* Ta<sub>3</sub>Al<sub>2</sub>C(100) (P4<sub>1</sub>32)/Zr<sub>3</sub>GeO<sub>8</sub>(001) (I-42m): r2SCAN+rVV10 with HSE06 band edges (remark: this method failed a lab check: a barrier's change between two metals on one substrate) barrier height Φ<sub>Bn</sub> 1.21 eV, barrier height Φ<sub>Bp</sub> 4.51 eV
* ZrOs/4H-SiC(000-1): r2SCAN with HSE06 band edges (remark: this method failed its lab check) barrier height Φ<sub>Bn</sub> 1.72 eV, barrier height Φ<sub>Bp</sub> 1.42 eV